Calculated properties

| crystal | case | method | Ni–S nearest-neighbour bond length for charge 0 [Å] | displacement of Ni from the lattice site in charge state 0 [Å] | Ni–S nearest-neighbour bond length for charge -1 [Å] | displacement of Ni from the lattice site in charge state -1 [Å] | Ni–S nearest-neighbour bond length for charge -2 [Å] | displacement of Ni from the lattice site in charge state -2 [Å] |
|---|---|---|---|---|---|---|---|---|
| 3R-molybdenum disulfide | nickel on the molybdenum site | DD-RSH-CAM | 2.35 | 0.35 | 2.41 | 0.10 | 2.34 | 0.33 |